{"formula": "CaBi3", "sg": "Pm-3m", "case": "lattice parameters set to BaBi3 values", "xc": "PBEsol", "directionally averaged bare plasma frequency [eV]": 6.320, "orientation-averaged ρλ product [10⁻¹⁶ Ω m²]": 13.13}
{"formula": "cubic ZnSe", "case": "under biaxial strain of -1% in the (111) plane", "experiment": "unstrained ZnSe (F-43m): static permittivity 9.1 (clamped)", "xc": "PBE", "remark": "doubtful", "ε(0)": 10.6}